First-principles data

| compound | symmetry | case | method | remark | no-phonon line energy for electron trapping by the defect in charge state 0 [eV] | E_rel (e⁻ capture at q = 0) [eV] | mean phonon energy of the q → q − 1 electron-capture transition with q = 0 [meV] | lower-bound Huang-Rhys factor for capture of an electron by the defect with charge 0 | classical barrier height E_b for radiationless electron capture at defect charge 0 [eV] | vertical emission energy for radiative electron capture by the 0 state [eV] |
|---|---|---|---|---|---|---|---|---|---|---|
| Si2CN4 | Aea2 | vanadium (V, which isn't a vacancy) on Si's site | DD-RSH-CAM | this method missed its lab check on levels | 4.49 | 1.04 | 128 | 8.1 | 2.87 | 3.45 |